Calculations on the gas-phase dissociative electron attachment e⁻ + AlH2(NHtBu) → AlH(NHtBu)⁻ + H with CCSD(T)//ωB97X-D3(BJ) (remark: not checked against measurements) yield a thermochemical threshold at 0 K of 2.55 eV.

With rev-vdW-DF2, we obtain for the band of the antisymmetric deformation of CH3 bonded to Si (6 modes per cell) at the reacting site after the step N-H* + SiMe3(NMe2) → N-SiMe3* + HNMe2 on α-cristobalite SiO2(101) at a coverage of 4.9 NH2 nm⁻² (slab model with a cell area of 1.6 nm²) (remark: not checked against measurements; one of several forms of this termination; the product may have lower forms) an absolute IR intensity A per cell (E-field perpendicular to the surface) of 3.7 km/mol.

With HSE06-D3(BJ)//r2SCAN+rVV10, we obtain for the reaction N-H* + SiMe3(NMe2) → N-SiMe3* + HNMe2 (first ligand exchange) on silicon (100)-(2×1) surface passivated with one NH2 and one H per dimer, NH2 groups in a line on one side of the dimer row (1.18 nm² simulation cell) (remark: not checked against measurements) a precursor-state adsorption energy before reaction (negative = bound) of -0.57 eV, a net reaction energy including product desorption, from separated reactants to separated products of -0.45 eV, a ΔE_rxn from the separated reactants to the adsorbed products, prior to desorption of -0.88 eV and an E_des of the gaseous product of 0.43 eV.

With r²SCAN, we obtain for tetragonal (P42/nmc) ZrO2 (clamped to the polar phase's (111) plane at +1% biaxial strain, in its own lowest orientation) (remark: not checked against measurements) a one third of the trace of the optical dielectric tensor of 5.06.

With r2SCAN+rVV10, we obtain for MoO2Cl2 adsorbed on a full inhibitor layer of (dimethylamino)trimethylsilane (bound by SiMe3(NMe2) → SiC5H14N* + ½ H2; 2.0 per nm²) on clean cobalt (0001) surface (1.47 nm² periodic slab model) a shortest molybdenum–cobalt distance, from the molecule to the surface of 2.46 Å, a vertical position of the precursor's Mo atom relative to the topmost non-hydrogen atom of the unperturbed layer, positive above of -3.1 Å and a Bader charge of the adsorbate of -1.28 e.

Calculations on the gas-phase reaction of Pt(PF3)3 with HCl giving the oxidative-addition product PtHCl(PF3)3 with transition-state theory with Eckart tunneling on PW6B95-D3(BJ)//ωB97X-D3(BJ) (remark: the same calculation in ωB97M-V missed its lab check on rates; may be far slower at low pressure) yield a common logarithm of the high-pressure limiting rate coefficient in cm³ molecule⁻¹ s⁻¹ at 100 °C of -21.7, a common logarithm of the high-pressure limiting rate coefficient in cm³ molecule⁻¹ s⁻¹ at 200 °C of -20.0, a common logarithm of the high-pressure limiting rate coefficient in cm³ molecule⁻¹ s⁻¹ at 300 °C of -18.8 and a common logarithm of the high-pressure limiting rate coefficient in cm³ molecule⁻¹ s⁻¹ at 400 °C of -18.0.

Calculations on lithium metatantalate in No. 161 (LiNbO3-type, (11-20)[1-100] shear, other stress components relaxed) with r²SCAN (remark: past the first instability in r2SCAN) yield a lowest q = 0 optic-mode frequency at shear strain γ = 17.5% (negative for an unstable mode) of 2.53 THz.

Calculations on an O atom (neighbours Zn at 1.91 Å (which has 4 O), Zn at 1.98 Å (4 O), In at 2.04 Å (4 O), In at 2.32 Å (6 O)) in amorphous In-Ga-Zn-O (In:Ga:Zn = 1:1:2) (quenched, defect-free, sample ID 4, 1 eV broadening applied, energy calibrant: measured ZnO peak) with r2SCAN with half a core hole (remark: not checked against measurements; a learned potential made the glass) yield a peak absorption cross section at the oxygen K edge (1st peak out of 2) of 1.09 Mb and a peak absorption cross section at the oxygen K edge (2nd peak out of 2) of 0.69 Mb.

Calculations on a t-Hf0.5Zr0.5O2 (100) slab in vacuum (P42/nmc, 8 cation layers) (hkl relative to a 3.6 Å × 3.6 Å × 5.2 Å cell, alternating Hf and Zr cation planes, each surface covered with 4 H2O per 37 Å² cell) with r2SCAN+rVV10 (remark: not checked against measurements) yield a surface relaxation of the metal-layer spacing d_1,2 compared with the bulk crystal (first layer outermost, mean of both surfaces) of -10.6 %, a surface relaxation of the metal-layer spacing d_2,3 compared with the bulk crystal (first layer outermost, mean of both surfaces) of 7.5 %, a surface relaxation of the metal-layer spacing d_3,4 compared with the bulk crystal (first layer outermost, mean of both surfaces) of -5.2 % and a surface relaxation of the metal-layer spacing d_4,5 compared with the bulk crystal (first layer outermost, mean of both surfaces) of 5.1 %.

With r2SCAN on PBEsol geometries, we obtain for randomly placed N vacancies in TaN in P-6m2 (5.9 per 100 lattice sites, or 12% of the N sites) a N(EF) of 0.18 states/(eV atom).

Calculations on a surface Ge atom (bonded to H and 3 Si; level with the surface's top heavy atom) of Si0.5Ge0.5(100)-(2×1), with one H on each dimer atom with HSE06 ΔSCF on r2SCAN+rVV10 geometries (remark: one random arrangement of the alloy; a 3p hole stands in for the 3d one) yield a Ge 3d5/2 core ionization energy (vacuum-level reference, calibrated using one measured peak) of 33.91 eV and a Ge 3d5/2 core-level shift with respect to the substrate line of 0.22 eV.

With HSE06 on r2SCAN+rVV10 geometries, we obtain for Pca2₁ HfO2 with 6.25% Si on the cation sites (in-plane lattice fixed to the polar phase's (001) plane at -2% biaxial strain, most stable orientation of this phase, one Hf30Si2O64 special quasirandom structure) (remark: not checked against measurements) an energy difference from the polar Pca2_1 film, E − E_film(Pca2_1) of 0.0 meV per formula unit.